DFT results

At the PBEsol (partly with r²SCAN force constants) + T-matrix and Boltzmann transport level, Gd on Si's site in 4H-SiC in P63mc (4H polytype, quasi-cubic (k) Si site, charge -1, no free-carrier scattering, 1e20 defects/cm³, averaged over directions) (remark: the same calculation in r2SCAN missed its lab check on dopants that give free carriers; the defect's scattering is probably a little low; from a small supercell, whose images affect the defect strongly) shows a lattice thermal conductivity at 300 K (free paths limited by boundaries to 20 nm) of 24.8 W/(m K), a lattice thermal conductivity at 300 K (free paths limited by boundaries to 100 nm) of 52.0 W/(m K) and a lattice thermal conductivity at 300 K (free paths limited by boundaries to 1000 nm) of 78.5 W/(m K).
According to harmonic transition-state theory on optB88-vdW//rev-vdW-DF2, the decomposition of surface-bound CH3CH2CO to surface-bound CH3CHCO and hydrogen adatom on Co(0001) (remark: the same calculation in rev-vdW-DF2 missed its lab check on barriers) has a log10 of the forward rate constant in s⁻¹ (200 °C) of 7.1, a log10 of the forward rate constant in s⁻¹ (300 °C) of 8.1, a log10 of the forward rate constant in s⁻¹ (400 °C) of 8.8 and a log10 of the backward rate constant in s⁻¹ (300 °C, per site at unit coverages) of 8.2.
At the rev-vdW-DF2 level, adsorbed CH2CHCHO on Ni(111) (remark: this method missed its lab check on binding energies) shows a harmonic free energy of adsorption at 10 Pa (200 °C) of -0.44 eV, a harmonic free energy of adsorption at 10 Pa (300 °C) of -0.16 eV and a harmonic free energy of adsorption at 10 Pa (400 °C) of 0.12 eV.
According to r²SCAN+rVV10, the reaction OH* + FC6H4NH2 → C6H5FN* + H2O on amorphous Al2O3 with 7.2 OH per nm² (1.11 nm² cell) (remark: one patch of a glass that a learned potential made; the slab has a lower form) has a H-O distance at the transition state (a bond that the reaction forms) of 1.21 Å, a Al-N distance at the transition state (a bond that the reaction forms) of 2.00 Å, a N-H distance at the transition state (a bond that the reaction breaks) of 1.31 Å, a Al-O distance at the transition state (a bond that the reaction breaks) of 1.99 Å, a lower bound on the transition state's imaginary frequency of 974 cm-1 and a zero-point correction to the transition-state energy (relative to the separated reactants) of -0.05 eV.
At the PBEsol (partly with r²SCAN force constants) + T-matrix and Boltzmann transport level, Ir on C's site in C in Fd-3m (charge +1, no free-carrier scattering) (remark: the same calculation in r2SCAN missed its lab check on dopants that give free carriers; from a small supercell, whose images affect the defect strongly) shows a lattice thermal conductivity at 300 K (1e17 defects/cm³) of 2280 W/(m K), a lattice thermal conductivity at 300 K (1e18 defects/cm³) of 2120 W/(m K), a lattice thermal conductivity at 300 K (1e19 defects/cm³) of 1470 W/(m K) and a lattice thermal conductivity at 300 K (1e20 defects/cm³) of 478 W/(m K).
According to RPBE//r²SCAN+rVV10, the reaction NH2(g) + H* → NH3(g) (abstraction by a radical) at a surface N adatom on H-covered AlN(0001) surface with (2×2) periodicity and N adatoms (cell cross-section 1.00 nm² parallel to the surface) (remark: not checked against measurements) has a reaction energy (from the separated reactants to the separated products) of 0.15 eV.
At the ωB97M-V//ωB97X-D3(BJ) level, the gas-phase dissociation RuH2F⁻ → RuH2⁻ + F (remark: not checked against measurements) shows a dissociation energy at 0 K of 5.21 eV.
According to RPBE on rescaled r²SCAN geometries, one additional F atom incorporated in an amorphous TiN matrix (average over simulation cells, lowest-energy site half occupied, in equilibrium with F2 treated as an ideal gas) (remark: not checked against measurements; a cell of the glass isn't fully settled; a most stable site has a host atom moved to another place, and a lower one may have been missed; a learned potential made the glass) has a log10 of the gas pressure in bar (25 °C) of -119.9, a log10 of the gas pressure in bar (100 °C) of -94.1 and a log10 of the gas pressure in bar (400 °C) of -48.6.